Computed values

## 4H-silicon carbide [P63mc], Ga dopant on a Si site adjacent to a vanadium dopant on a Si site, 4H polytype, charge -1, spin 1/2, on the hexagonal site of Si and the quasi-cubic site of Si, about Cs symmetry, nucleus: V with 4 C at 1.92 to 1.98 Å, part of the defect and with the most spin
DD-PBE0 on HSE06 geometries results
remark: not checked against measurements
CQ(⁵¹V): -5.25 MHz